Compound; Case; Theory; Remark; Result
InGaZnO4 in the amorphous phase; "In atom (bonded to 5 O; 2.88 Å from the defect) at an O vacancy (charge +2; the missing O was bonded to 3 In and 1 Zn; nearest metals In at 2.1 Å, Zn at 2.2 Å, In at 2.4 Å, In at 2.9 Å and Ga at 3.0 Å)"; DFT-r2SCAN; "such values missed their lab check, which had only other elements; a learned potential made the glass"; "C_Q(¹¹⁵In) -289 MHz; quadrupolar asymmetry parameter ηQ 0.18"
amorphous multicomponent oxide with In, Ga and Zn cations in a mole ratio of 5:1:3; "In atom (bonded to 5 O; 3.97 Å from the defect) at an O vacancy (charge +2; the missing O was bonded to 1 Ga and 2 Zn; nearest metals Zn at 2.4 Å, Ga at 2.5 Å, Zn at 2.7 Å, Zn at 3.0 Å and Zn at 3.4 Å)"; DFT-r2SCAN; "such values missed their lab check, which had only other elements; a learned potential made the glass; includes a lasting rearrangement of the glass"; "C_Q(¹¹⁵In) 162 MHz; quadrupolar asymmetry parameter ηQ 0.31"
amorphous multicomponent oxide with In, Ga and Zn cations in a mole ratio of 10:1:1; "In atom (bonded to 5 O; 2.14 Å from the defect) at an O vacancy (charge +2; the missing O was bonded to 4 In; nearest metals In at 2.1 Å, In at 2.4 Å, In at 2.6 Å, In at 2.6 Å and Zn at 3.4 Å)"; DFT-r2SCAN; "such values missed their lab check, which had only other elements; a learned potential made the glass"; "C_Q(¹¹⁵In) 192 MHz; quadrupolar asymmetry parameter ηQ 0.10"
amorphous multicomponent oxide with In, Ga and Zn cations in a mole ratio of 2:1:1; In atom (bonded to 6 O at 2.10 to 2.38 Å), pristine structure from quench run 4; LAK on r2SCAN geometries; "such values missed their lab check, which had only other elements; a learned potential made the glass"; C_Q(¹¹⁵In) 212 MHz
amorphous In-Ga-Zn oxide (In:Ga:Zn = 3:1:2); "In atom (bonded to 5 O; 3.55 Å from the defect) at interstitial H (charge -1; as H on metal; nearest metals Zn at 1.7 Å, In at 2.0 Å, Ga at 2.9 Å, Zn at 2.9 Å and Zn at 3.2 Å)"; DFT-r2SCAN; "such values missed their lab check, which had only other elements; a learned potential made the glass; usually not the lowest form at this charge"; "C_Q(¹¹⁵In) -227 MHz; quadrupolar asymmetry parameter ηQ 0.12"
amorphous multicomponent oxide with In, Ga and Zn cations in a mole ratio of 4:1:1; "In atom (bonded to 5 O and 1 H; to 5 O without the defect; 2.37 Å from the defect) at interstitial H (charge -1; as H on metal; nearest metals Zn at 1.7 Å, In at 2.3 Å, In at 2.4 Å, In at 2.5 Å and In at 3.0 Å)"; DFT-r2SCAN; "such values missed their lab check, which had only other elements; a learned potential made the glass; usually not the lowest form at this charge; includes a lasting rearrangement of the glass"; "C_Q(¹¹⁵In) -170 MHz; quadrupolar asymmetry parameter ηQ 0.30"
amorphous multicomponent oxide with In, Ga and Zn cations in a mole ratio of 2:2:1; In atom (bonded to 6 O at 2.10 to 2.55 Å), pristine structure from quench run 7; DFT-r2SCAN; "such values missed their lab check, which had only other elements; a learned potential made the glass; the sign means little, as η is near 1"; "C_Q(¹¹⁵In) -149 MHz; quadrupolar asymmetry parameter ηQ 0.93"
amorphous In-Ga oxide (In:Ga = 2:1); "In atom (with a share of the trapped electrons; neighbours O at 2.19, 2.30, 2.31, 2.38 and 2.53 Å; nearest metal In at 3.03 Å; 1.86 Å from the defect) at an O vacancy (charge 0; the missing O was bonded to 4 In; nearest metals In at 1.9 Å, In at 2.1 Å, In at 2.2 Å, In at 2.6 Å and In at 3.6 Å)"; LAK on r2SCAN geometries; "such values missed their lab check, which had only other elements; a learned potential made the glass; it may ionize in a larger cell"; "C_Q(¹¹⁵In) 202 MHz; quadrupolar asymmetry parameter ηQ 0.38"
amorphous ternary oxide containing indium and zinc in a mole ratio of 1 to 3; "In atom (bonded to 5 O; 3.70 Å from the defect) at an O vacancy holding one H (charge -1; as H on metal; the missing O was bonded to 1 In and 3 Zn; nearest metals Zn at 1.5 Å, Zn at 2.0 Å, Zn at 2.1 Å, In at 2.1 Å and In at 3.5 Å)"; HSE06 on r2SCAN geometries; "such values missed their lab check, which had only other elements; a learned potential made the glass; it may ionize in a larger cell; metals trap two of the electrons, and in HSE06 such forms are almost never as stable as charge +1"; C_Q(¹¹⁵In) -173 MHz
amorphous ternary oxide containing indium and gallium in a mole ratio of 3 to 1; "In atom (bonded to 5 O; 3.85 Å from the defect) at an O vacancy holding one H (charge -1; as H on metal; the missing O was bonded to 4 In; nearest metals Ga at 1.6 Å, In at 2.2 Å, In at 2.3 Å, In at 2.6 Å and In at 3.7 Å)"; DFT-r2SCAN; "such values missed their lab check, which had only other elements; a learned potential made the glass; it may ionize in a larger cell; metals trap two of the electrons, and in HSE06 such forms are almost never as stable as charge +1; the sign means little, as η is near 1"; "C_Q(¹¹⁵In) -232 MHz; quadrupolar asymmetry parameter ηQ 0.96"
amorphous In-Zn oxide (In:Zn = 1:1); "In atom (bonded to 5 O; to 4 O without the defect; 3.92 Å from the defect) at an O vacancy (charge 0; the missing O was bonded to 2 In and 1 Zn; nearest metals In at 1.7 Å, Zn at 2.0 Å, In at 2.2 Å, In at 3.1 Å and Zn at 3.8 Å)"; LAK on r2SCAN geometries; "such values missed their lab check, which had only other elements; a learned potential made the glass"; C_Q(¹¹⁵In) -223 MHz
amorphous ternary oxide containing indium and gallium in a mole ratio of 1 to 1; "In atom (bonded to 4 O; to 5 O without the defect; 1.98 Å from the defect) at an O vacancy (charge 0; the missing O was bonded to 3 In; nearest metals In at 1.8 Å, In at 2.0 Å, In at 2.0 Å, Ga at 3.2 Å and In at 3.6 Å)"; LAK on r2SCAN geometries; "such values missed their lab check, which had only other elements; a learned potential made the glass"; C_Q(¹¹⁵In) 221 MHz
amorphous multicomponent oxide with In, Ga and Zn cations in a mole ratio of 3:1:1; "In atom (neighbours O at 2.11, 2.13, 2.16, 2.16, 2.17 and 2.33 Å; nearest metal Zn at 3.11 Å; 2.46 Å from the defect) at interstitial H (charge +1; as a hydroxyl; nearest metals In at 2.4 Å, In at 2.5 Å, In at 2.6 Å, Ga at 3.1 Å and In at 3.1 Å)"; DFT-r2SCAN; "such values missed their lab check, which had only other elements; a learned potential made the glass"; "C_Q(¹¹⁵In) -151 MHz; quadrupolar asymmetry parameter ηQ 0.71"
amorphous multicomponent oxide with In, Ga and Zn cations in a mole ratio of 2:1:2; "In atom (with a share of the trapped electrons; neighbours O at 2.18, 2.21, 2.21, 2.34 and 2.36 Å; nearest metal In at 2.90 Å; 2.64 Å from the defect) at interstitial H (charge -1; as a hydroxyl; nearest metals In at 2.6 Å, In at 2.6 Å, Zn at 2.7 Å, Zn at 2.8 Å and Zn at 3.0 Å)"; HSE06 on r2SCAN geometries; "such values missed their lab check, which had only other elements; a learned potential made the glass; it may ionize in a larger cell; metals trap two of the electrons, and in HSE06 such forms are almost never as stable as charge +1; includes a lasting rearrangement of the glass; the sign means little, as η is near 1"; "C_Q(¹¹⁵In) 151 MHz; quadrupolar asymmetry parameter ηQ 0.99"
In2O3 in the amorphous phase; In atom (bonded to 4 O at 2.03 to 2.08 Å), pristine structure from quench run 2; HSE06 on r2SCAN geometries; "such values missed their lab check, which had only other elements; a learned potential made the glass"; C_Q(¹¹⁵In) 308 MHz
amorphous ternary oxide containing indium and zinc in a mole ratio of 5 to 1; "In atom (bonded to 5 O; 2.51 Å from the defect) at interstitial H (charge +1; as a hydroxyl; nearest metals In at 2.4 Å, In at 2.5 Å, In at 2.6 Å, In at 2.8 Å and In at 3.3 Å)"; HSE06 on r2SCAN geometries; "such values missed their lab check, which had only other elements; a learned potential made the glass"; C_Q(¹¹⁵In) 144 MHz